Simulation summary

Crystal	Space group	System	Method	Remark	Result
LiHfMnH6	F-43m	(331) surface, no spin	DFT (r2SCAN)	may be polar	E_surf 1.47 J m⁻²
Sr₂ZnI₆	P2₁/c, monoclinic	-	DFT (r2SCAN)	-	computed band gap 4.02 eV